At the r²SCAN+rVV10 level, a shorted capacitor of tetragonal (P4mm) PbZr0.5Ti0.5O3 (001) between Cr(001) electrodes (16 cation planes thick, ending in (Zr,Ti)O2 below and PbO above, ordered alloy, bcc Cr strained to fit the film, abrupt single-domain model, polarized away from the top interface, at the interface that the polarization points toward) (remark: not checked against measurements) shows a number of contacts per unit area between film Zr and electrode Cr atoms of 15.7 per nm², a closest Zr(film)···Cr(electrode) contact of 2.74 Å and an average Zr(film)–Cr(electrode) contact distance of 2.81 Å.